Compound & System & Functional & Remark & Interatomic distance between bonded O and Si atoms [Å] & Surface–adsorbate O–Sb bond length [Å] \\
\hline
(101) surface of α-cristobalite SiO₂ with a single-silanol density of 4.9 nm⁻² & surface O atom (bonded to Si, and to Sb of the adsorbate; 0.3 Å below the adsorbate-free surface's top heavy atom) beside the adsorbed product of the step O-H* + Sb(OEt)3 → O-Sb(OEt)2* + EtOH, areal coverage of 0.61 per square nanometer & r2SCAN+rVV10 & the product may have lower forms & 1.60 & 1.95 \\